Simulation summary

* α-AlF3(01-12) at its sixfold site, top Al atom (originally bonded to 6 F) carrying 2 H (the surface has 2 F fewer), 1.92 nm² cell: r²SCAN+rVV10 q$_{Bader}$(Al) 2.54 e, Q$_{Bader}$(ligands, total) -1.51 e, outward atomic displacement of Al 0.07 Å, smallest bond length linking the aluminum atom to the surface 1.85 Å, number of surface bonds retained by the Al atom 4